Computed values

According to HISS, the (001) surface plane of beryllium diphosphide (BeP2) (space group C2/c, monoclinic) (11.2 Å thick layer) has a computed direct band gap of 1.808 eV.

According to PET-OMat-S (machine-learned potential), AgCl6CrTl2 (space group C2/m, monoclinic) (remark: without LO-TO splitting) has a maximum zone-center phonon frequency (no LO-TO splitting) of 280 cm-1.

At the r²SCAN level, As at the S position (site 2 of 2) in Bi3S6Sc (space group R-3, rhombohedral) (1 in every 24 substituted) shows a computed maximum gap around the Fermi energy of 1.083 eV and a computed energy gap between occupied and unoccupied states of 0.566 eV.

According to HSE06, FeIn7P8 (space group P-4m2, tetragonal) (two solute atoms far from each other) has a computed maximum gap around the Fermi energy of 0.934 eV, a computed energy gap between occupied and unoccupied states of 0.934 eV, a total magnetic moment per cell of 10 Bohr magnetons and a largest on-site spin moment of 3.848 Bohr magnetons.

At the HSE06 level, C2GaSnZr4(11-20) (space group P-6m2, hexagonal) (5.0 Å thick layer) shows a work function Φ of 3.30 eV.

At the r²SCAN level, the (11-20) surface of GeHfO3 (space group R3m) (5.8 Å film) shows a surface energy γ of 0.73 J/m^2.

At the PBEsol+DMFT level, a neutral missing N atom (next to 2 Ti and 4 W) in N6TaTi2W3 (space group Pmm2, orthorhombic) (periodic cell with 24 atoms) shows a maximum long-time d-shell magnetic moment in the paramagnetic phase of 0.051 Bohr magnetons and a max. instantaneous d moment of 1.438 Bohr magnetons.

At the mBEEF level, a two-dimensional structure of AsBiSe3 (space group R3m, rhombohedral) (3-layer slab) (remark: doubtful) shows an electron affinity of 5.26 eV.

At the MACE-MPA-0 (machine-learned potential) level, Ga3InV (space group R-3m, rhombohedral) shows an E_form of -0.05 eV per atom.

At the LDA level, divanadium pentoxide (V2O5) (space group P21/c, monoclinic) shows a computed energy band gap of 2.01 eV. Experiment gives V2O5 (Pmmn) a band gap of 2.34 eV.

At the r²SCAN level, a two-dimensional structure of Cl3HMn shows a largest on-site spin moment of 4.553 Bohr magnetons.

At the PBEsol level, C2Ti2V (space group C2/m, monoclinic) shows a density of states N(E) averaged over approximately EF ± 0.2 eV of 0.596 states/eV per atom, a G_VRH of 121.3 GPa, an E_VRH of 303.8 GPa, a Hill-averaged Poisson ratio of 0.252, an aggregate compressional wave velocity VP of 8.521 km s⁻¹ and a polycrystalline shear wave velocity of 4.906 km s⁻¹.

According to PBEsol, NiS2Te(11-20) (space group R-3m, rhombohedral) (6.8 Å thick layer) has a density of states N(E) averaged over approximately EF ± 0.2 eV of 0.678 states/eV per atom.

At the r²SCAN+SOC level, Cu at the Rh position in MgRhScZn (space group F-43m, cubic) (1 in every 8 substituted) shows a ΔE_sub of 0.90 eV.

According to N12-SX, the (11-20) surface of FrPbCO3F (space group P-6m2) (10.8 Å film) (remark: doubtful: the cells may differ in a second way, such as a distortion that only some of them made, so their differences needn't come from the stated change) has a computed direct band gap of 4.883 eV.

At the PBEsol level, molybdenum(IV) selenide (MoSe2) (space group Pa-3, cubic) shows a density of states N(E) averaged over approximately EF ± 0.4 eV of 0.622 states/eV per atom, a spin polarisation of the electronic states near the Fermi level of -12.17 % and a largest on-site spin moment of 1.530 Bohr magnetons.

At the r²SCAN level, a neutral missing O atom (site 2 of 2) in Co4O8Sr (space group R-3m, rhombohedral) (periodic cell with 26 atoms) shows an average outward displacement of the defect's nearest neighbors of 0.016 angstrom and a max. displacement of host atoms of 0.216 angstrom.

At the r²SCAN level, Ru at the Cd position in rock salt cadmium monosulfide (space group Fm-3m, cubic) (1 in every 27 substituted) (remark: doubtful) shows a ΔE_sub of 1.72 eV.

At the LDA level, the (0001) surface of BaPb3 (space group R-3m) (5.7 Å film) shows a density of states N(E) averaged over approximately EF ± 0.2 eV of 0.493 states/eV per atom.

At the PET-MAD-S 1.6 (machine-learned potential) level, HfMoN2 (space group P-6m2) shows a G_VRH of 24.92 GPa, an E_VRH of 71.83 GPa, an elastic constant C11 of 286.3 GPa, an elastic constant C12 of 268.3 GPa, an elastic constant C13 of 85.09 GPa and an elastic constant C33 of 391.6 GPa.

At the PBEsol level, a neutral missing La atom (8-fold site) in AgGa2La8 (space group P-1, triclinic) (pure-element reservoirs, 33-atom supercell) shows a formation enthalpy of 0.80 eV.

According to PBEsol, Ca at the Mg position (4-fold site) in Ag4Mg6Y (space group P-6m2, hexagonal) (1 in every 18 substituted) has a ΔE_sub of 0.23 eV.

According to r²SCAN+rVV10, S at the Se position in SeSn3Te2 (space group P-3m1, trigonal) (1 in every 4 substituted) (remark: doubtful: it includes the strain energy of another functional's geometry) has a ΔE_sub of -0.09 eV.

According to r²SCAN+SOC, a neutral Bi antisite on the Te site in Bi2La3Te (space group Immm, orthorhombic) (periodic cell with 30 atoms) has a density of states N(E) averaged over approximately EF ± 0.4 eV of 0.387 states/eV per atom.

According to LDA, ClIRb(100) (space group P-1, triclinic) (13.7 Å thick layer) has an IP of 5.49 eV.

According to rev-vdW-DF2, a (100) slab of Ag2GaS4Sr (around 10 Å in thickness, indices relative to the ordered structure's axes, outermost S exchanged for Te) has a density of states N(E) averaged over approximately EF ± 0.2 eV of 0.520 states/eV per atom.

At the HSE06+SOC level, Cl at the I position in Br2ITl (space group P63/mmc, hexagonal) (1 in every 8 substituted) shows a computed maximum gap around the Fermi energy of 2.265 eV and a computed energy gap between occupied and unoccupied states of 2.265 eV.

At the PET-OMat-S (machine-learned potential) level, Al4Co2Ru3Ta (space group Amm2, orthorhombic) shows a minimum optical phonon frequency ω_min at the Γ point (imaginary modes negative) of 89.23 cm-1.

At the HISS level, Pd3Sc2Sn2(11-20) (space group R3m, rhombohedral) (11.3 Å thick layer) (remark: doubtful: it includes the strain energy of another functional's geometry) shows a surface energy γ of 1.33 J/m^2.

According to AM05, a neutral K vacancy in K2NaInP2 (space group C2/c) (24-atom cell) (remark: doubtful: the moment doesn't fit the electron count, so bands are partly filled on this k-mesh) has a total magnetic moment per cell of 0.674 Bohr magnetons and a largest on-site spin moment of 0.136 Bohr magnetons.

At the r²SCAN level, La4Co3PdGe4N4 (space group I-42m) shows a volume of 16.2 Å³/atom.

According to SevenNet-0 (machine-learned potential), InLa4Zn2 (space group R-3m, rhombohedral) has a minimum optical phonon frequency ω_min at the Γ point (imaginary modes negative) of 39.36 cm-1.